Computed values

With DFT (r2SCAN), we obtain for a hydroxyl's H at interstitial H (charge -1; with two electrons trapped on metals) in amorphous InGaZnO4 (remark: such values missed their lab check, which had only other elements; a learned potential made the glass; some sites may ionize in a larger cell; some sites aren't minima in HSE06; most sites include a lasting rearrangement of the glass; most sites are probably less stable than at charge +1) a ²H nuclear quadrupole coupling constant C_Q (mean absolute value, 63 sites) of 0.241 MHz, a min. absolute ²H QCC (C_Q, 63 sites) of 0.149 MHz, a largest ²H NMR quadrupolar coupling magnitude C_Q in a set of 63 sites of 0.307 MHz, a 1σ spread in the magnitude of C_Q(²H) across 63 sites of 0.038 MHz, a size of the quadrupole coupling C_Q of ²H (mean over the 4 sites where its O is bonded to 2 Ga) of 0.218 MHz and a ²H nuclear quadrupole coupling constant C_Q for H on O coordinated to 2 Ga and 1 Zn (mean absolute value, 3 sites) of 0.255 MHz.